Calculated properties

Task: estimate the rVV10 result for Cu2Bi2O2SSe in P4mm, #99 (-1.2% [001] uniaxial strain).
Answer: volume 17.4 Å³/atom

Q: What does DFT (r2SCAN) give for BaAs in P-62m, #189?
A: The volume is 36.4 Å³/atom.

Q: What does r2SCAN+rVV10 give for Ti2SSe2Te in P3m1?
A: The volume is 22.7 Å³/atom.

Q: What does DFT-LDA give for Pd3Ag2Sn in P2/m, #10?
A: The volume is 15.7 Å³/atom.